Calculated properties

HfO2(-111) (monoclinic phase), bare surface modified by O → S exchange at 0.8 nm⁻², recoil ejection of S from the surface, 1.31 nm² slab at 0 K, outermost S launched along the outward normal, 3 bonds to substrate Hf
functional: r²SCAN molecular dynamics
remark: not checked against measurements
outward kinetic energy left to the S once it has escaped (estimated after a recoil of 8.819 eV): 0.41 eV
outward kinetic energy left to the S once it has escaped (estimated after a recoil of 11.33 eV): 3.00 eV

alpha-cristobalite SiO2 (101) surface carrying 4.9 × 10¹⁴ single silanols/cm², band of the Si-O stretch of OH bonded to Si (mixed with the bend of OH bonded to Si; motion of the slab's own bonds; 5 modes per cell) at the reacting site before the step O-H* + Ir(EtCp)(cod) → O-Ir(cod)* + EtCpH (cod = 1,5-cyclooctadiene), supercell cross-section 1.6 nm²
functional: r²SCAN+rVV10
remark: such values missed their lab check in r2SCAN+rVV10
harmonic wavenumber (intensity-weighted mean): 915 cm-1
harmonic wavenumber with D in place of H: 873 cm-1